Calculations on the (010) surface of CuPdCa3 (No. 11) (8.3 Å thick film) with DFT-PBEsol yield a N(E) within ~0.2 eV of EF of 0.583 states/eV per atom.

With WC, we obtain for Zn_Ga (next to 4 Cu, 4 Ga and 2 Pd) in Ga8Cu3Pd2 (No. 65) (substitution level 1/16) (remark: doubtful: it includes the strain energy of another functional's geometry) a substitutional energy of 0.07 eV.

With DFT (LDA), we obtain for Al5InP3As3 (No. 156) a N(E) within ~0.4 eV of EF of 0.249 states/eV per atom.

With hybrid DFT (HSE06), we obtain for neutral V_Ba in Pd4ScBa2Sb3 (No. 115) (30-atom supercell) a N(E) within ~0.4 eV of EF of 0.439 states/eV per atom.

Calculations on neutral Pt_Si in PtSiSb (No. 61) (24-atom supercell, elemental reference states) with DFT (r2SCAN) yield an E_form of 1.89 eV.

Calculations on SrAl2S2Se2 (Cccm) with mBJ yield a theoretical VBM–CBM gap of 4.47 eV.

Calculations on Al_Ni in NiHf4Si (No. 124) (substitution level 1/4) with DFT (r2SCAN) yield a N(E) within ~0.4 eV of EF of 0.878 states/eV per atom.

With MACE-MPA-0+D3(BJ) (machine-learned potential), we obtain for ScGaO3 (R-3) an average volume per atom of 10.8 Å3/atom.

Calculations on a neutral Ga vacancy (next to 3 As and 1 Sb) in In2Ga4As5Sb (C2) (24-atom cell, from the pure elements) with DFT (r2SCAN) yield an E_form of 2.78 eV.

Calculations on neutral F_i in Zn3CaF8 (No. 8) (36-atom supercell) with DFT (LDA) (remark: doubtful) yield a net magnetic moment of the simulation cell (spin only) of 0.000 Bohr magnetons and a maximum site-projected spin moment of 0.000 Bohr magnetons.

Calculations on Sc_Ti in ordered Hf0.75Ti0.25Al2 (No. 160) (substitution level 1/4) with hybrid DFT (HSE06) yield a N(E) within ~0.4 eV of EF of 0.273 states/eV per atom.

Calculations on Au_Pd in potarite (HgPd) (No. 123) (x_Au = 25%) with WC yield a N(E) within ~0.4 eV of EF of 0.346 states/eV per atom.